Computed values

YWN3 in Ama2; HSE12; computed smallest direct gap: 3.075 eV
Cd2HgTe3 in Pmn2_1; HSE06; computed smallest direct gap: 0.852 eV